crystal, space group, system, theory, calculated band gap [eV], measured
HfSiC₂, P3m1, under uniaxial strain of -1.6% in the [11̄00] direction, GGA-PBEsol, 1.08, -
InAlN₂, R3m, "biaxial ε∥ = +1.6%, (0001) plane", r2SCAN meta-GGA, 1.26, "Al0.5In0.5N (alloy, wurtzite, P63mc): optical gap 2.56 eV (film, sputtered on sapphire, degenerate n-type 10^20-10^21 cm-3, Burstein-Moss shifted)"